Simulation summary

When wurtzite ZnO with 8.33% Cd on the cation sublattice (ε = 0% (biaxial), (0001) film, Zn44Cd4O48 SQS supercell, collective wurtzite-to-wurtzite inversion via the layered-hexagonal geometry) is calculated with HSE06 on r²SCAN+rVV10 geometries, the calculated band gap (at the transition state) is 2.61 eV. We ran HSE06 on r²SCAN+rVV10 geometries on La,Ta-codoped polar orthorhombic Hf0.5Zr0.5O2 (Pca2₁) with 6.25% La and 6.25% Ta on the cation sites (lattice-matched to the polar phase's (001) plane under 0% biaxial strain, own minimum-energy orientation, cation disorder from a single Hf14Zr14La2Ta2O64 SQS) (remark: not checked against measurements) and found that its calculated band gap (counting any defect levels) is 5.26 eV. We ran HSE06 on r²SCAN+rVV10 geometries on wurtzite AlN with 16.7% Ga and 16.7% Y on the cation sublattice (σ = 0, single SQS configuration, Al32Ga8Y8N48) (remark: this method missed its lab check) and found that its calculated band gap (counting any defect levels) is 4.14 eV. When antipolar o-HfO2 (Pbca) with 6.25% Y cation substitution compensated by 1.56% vacancies on the O sublattice (lattice-matched to the polar phase's (111) plane under +2% biaxial strain, own minimum-energy orientation, cation disorder from a single Hf30Y2O63 SQS) is calculated with HSE06 on r²SCAN+rVV10 geometries (remark: not checked against measurements), the calculated band gap (counting any defect levels) is 5.59 eV. We ran G0W0@r²SCAN on r²SCAN+rVV10 geometries on ZnS in the wurtzite structure (at its own relaxed lattice constants) (remark: the same calculation in HSE06 missed its lab check) and found that its calculated band gap is 3.90 eV. We ran HSE06 on r²SCAN+rVV10 geometries on polar Pca2₁ HfO2 containing Gd on 6.25% of cation sites together with compensating O-site vacancies on 1.56% of O sites (lattice-matched to the polar phase's (111) plane under -3% biaxial strain, own minimum-energy orientation, cation disorder from a single Hf30Gd2O63 SQS) (remark: not checked against measurements; 4f levels left out) and found that its calculated band gap (counting any defect levels) is 5.49 eV. When Sc-substituted perovskite BaZrO3 (1 Sc_Zr + 1 H_i per 8 f.u.) (lowest in energy of the configurations tested, no applied stress, space group Pm) is calculated with DD-PBE0 on r²SCAN+rVV10 geometries (remark: not checked against measurements), the calculated band gap is 5.02 eV. When polar orthorhombic (Pca21) Hf0.5Zr0.5O2 with Y on 6.25% of the cation sites and H on 3.12% of the anion sites (stress-free, one quasi-random Hf15Zr15Y2O62H2 cell, uniform polarization reversal with the polar and spacer layers swapping roles) is calculated with HSE06 on r²SCAN+rVV10 geometries (remark: the band's highest image may be no saddle; another path to the same state is lower), the calculated band gap (at the transition state) is 5.99 eV. We ran rev-vdW-DF2 with spin-orbit coupling on a bilayer of H-MoSeTe (Se-Mo-Te from the bottom) in AbA CaC stacking (registry given bottom first, anions in caps) (remark: not checked against measurements) and found that its calculated band gap is 0.62 eV. When the anatase polymorph of TiO2 with 1 In and 1 V incorporated substitutionally at Ti sites for every 16 formula units (most stable configuration found, fully relaxed cell, P1 symmetry) is calculated with PBEsol (remark: not checked against measurements), the calculated band gap is 2.04 eV. We ran PBEsol on polar Pca2₁ ZrO2 containing Zn on 3.12% of cation sites together with compensating O-site vacancies on 1.56% of O sites (lattice-matched to the polar phase's (001) plane under +2% biaxial strain, own minimum-energy orientation, cation disorder from a single Zr31ZnO63 SQS) (remark: not checked against measurements) and found that its calculated band gap (counting any defect levels) is 3.50 eV. We ran r²SCAN+rVV10 on the AbA–BcB stacking of bilayer WSSe with its S-W-Se sheets in S-to-S contact (vertical pressure P_z = 2 GPa, site labels in bottom-up order, uppercase anions) (remark: not checked against measurements) and found that its calculated band gap is 1.05 eV.